Task: estimate the TASK result for a single O vacancy in the near-interface region of an amorphous Al2O3/(-201)-oriented β-Ga2O3 structure (within non-crystalline Al2O3, 5.0 Å from interface no. 1) (remark: one site in one model; a metastable level in HSE06; the same calculation in HSE06 missed its lab check).
Answer: (+1/0) defect level above E_V of β-Ga2O3 3.71 eV